DFT results

When Pt2Rh3V in Cmmm is calculated with r2SCAN meta-GGA, the mean Bader charge (V) is 1.29 e, the mean Bader charge (Rh) is -0.20 e and the mean Bader charge (Pt) is -0.35 e.
We ran r2SCAN meta-GGA on IrLa3Ca in C2 and found that its calculated band gap is 0.00 eV.
We ran r²SCAN+SOC on FeNa4H6 in P4/mnc and found that its valence spin splitting is 0.00 meV, its valence spin splitting coefficient α is 0.00 eV Å, its conduction spin splitting is 0.00 meV and its conduction spin splitting coefficient α is 0.00 eV Å.
We ran r2SCAN meta-GGA on CaHgF6 in R-3 and found that its hole mass (in the ab plane) is 10 m_e and its hole mass (along c) is 9.9 m_e.
When YBO2Te in Cmc2_1 is calculated with r²SCAN shifted to the HSE06 gap, the refractive index at long wavelengths is 2.18, the electronic permittivity is 4.73, the refractive index at 589 nm is 2.34, the birefringence at long wavelengths is 0.369, the birefringence at 589 nm is 0.546 and the onset of direct absorption at 1 per μm is 2.82 eV.
When Al4RhNiY2 in Amm2 is calculated with r2SCAN meta-GGA, the interband ε2 (3 eV) is 10 and the interband ε2 (5 eV) is 8.2.
When Au3PtSr2Ge4 in P-4m2 is calculated with r2SCAN meta-GGA, the states at Fermi level with spin-orbit coupling is 0.45 per eV per atom.
When PbCuHo in P6_3mc is calculated with r2SCAN meta-GGA, the permittivity at 633 nm (ε1) is 13 and the permittivity at 633 nm (ε2) is 36.
We ran r2SCAN meta-GGA on Zn3Ba4Si5 in P-6m2 (remark: metallic, and in good metals electrons carry most of the heat) and found that its bulk over shear modulus is 1.55, its longitudinal sound speed is 4.37 km/s, its transverse sound speed is 2.57 km/s, its mean sound speed is 2.85 km/s, its Debye temperature is 285 K and its minimum lattice thermal conductivity is 0.59 W/(m K).
We ran r2SCAN meta-GGA on LaP7 in P2_1/c and found that its electrons per atom (filled shells, La 5d) is 1.9, its band centre from the valence band top (filled shells, La 5d) is -2.53 eV, its electrons per atom (filled shells, La 4f) is 0.2, its band centre from the valence band top (filled shells, La 4f) is -1.27 eV, its electrons per atom (filled shells, P 3p) is 3.4 and its band centre from the valence band top (filled shells, P 3p) is -3.74 eV.
When RhLaSi in P4/nmm is calculated with r2SCAN meta-GGA, the nearest neighbours (Rh–Si) is 2.42 Å and the nearest neighbours (La–Si) is 3.11 Å.
We ran r2SCAN meta-GGA on MgNiIrSn in I-4m2 and found that its colour CIELAB (L*) is 77, its colour CIELAB (a*) is 2, its colour CIELAB (b*) is 4 and its colour CIELAB (C*) is 5.
We ran r2SCAN meta-GGA on Al4Ni2ScY in Amm2 and found that its unscreened plasma energy of free electrons is 3.87 eV, its least unscreened plasma energy over polarisations is 2.86 eV, its lowest plasmon is 15.05 eV, its plasmonic quality −ε1/ε2 at 633 nm is 0.11, its sunlight absorbed by an opaque piece is 44 % and its daylight through a 10 nm film is 24 %.
We ran r2SCAN meta-GGA on Pd2Am in Fd-3m and found that its formation energy is -0.71 eV/atom.
We ran r2SCAN meta-GGA on AuRhTa2 in P4/mmm and found that its formation energy is -0.27 eV/atom.
We ran HSE06 hybrid DFT on Cr4CuS8 in F-43m and found that its calculated band gap is 0.00 eV.
We ran r²SCAN+U on SnMnLaSrO6 in P1 and found that its electrons per atom (filled shells, La 5d) is 1.2, its band centre from the valence band top (filled shells, La 5d) is -3.64 eV, its electrons per atom (filled shells, La 4f) is 0.2, its band centre from the valence band top (filled shells, La 4f) is -2.79 eV, its electrons per atom (filled shells, Mn 3d) is 4.9 and its band centre from the valence band top (filled shells, Mn 3d) is -3.99 eV.
We ran r²SCAN+U on CuS2O7 in P-1 and found that its mean Bader charge (Cu) is 1.43 e, its mean Bader charge (S) is 4.01 e and its mean Bader charge (O) is -1.35 e.
We ran r2SCAN meta-GGA on Ag2Zr3 in I4/mmm and found that its unscreened plasma energy of free electrons is 4.13 eV, its least unscreened plasma energy over polarisations is 2.75 eV, its lowest plasmon is 12.47 eV, its sunlight absorbed by an opaque piece is 41 %, its daylight through a 10 nm film is 21 % and its width of hyperbolic range is 0.00 eV.
We ran r2SCAN meta-GGA on LaY2In in P4/mmm and found that its states at the Fermi level is 0.64 per eV per atom.
We ran r2SCAN meta-GGA on Hf4FeCoP2 in Pm and found that its states at Fermi level with spin-orbit coupling is 0.47 per eV per atom and its cohesive energy with spin-orbit coupling is 5.86 eV/atom.
When NiC2N2H4S4 in P2_1/c is calculated with r²SCAN+rVV10, the formation energy is -0.15 eV/atom.
We ran r2SCAN meta-GGA on Fe5Se4 in I4/m and found that its states at the Fermi level is 0.38 per eV per atom.
We ran r2SCAN meta-GGA on CuSc3N in Pm-3m and found that its calculated band gap is 0.00 eV.